DFT results

Q: What does GGA-PBEsol give for SrPbNiWO6 (space group #216) (remark: doubtful: the cell and its end members may not have kept one structure)?
A: The energy of mixing from Pb2NiWO6 and Sr2NiWO6 in the Fm-3m structure is -1.125 meV/atom.